Computed values

Q: What does rev-vdW-DF2 give for N2O on W(110) (remark: some starts fell apart, so it may be short-lived)?
A: The shortest bond from adsorbate N to surface W is 2.10 Å, the N-N bond length within the adsorbate is 1.14 Å and the N-O bond length within the adsorbate is 1.19 Å.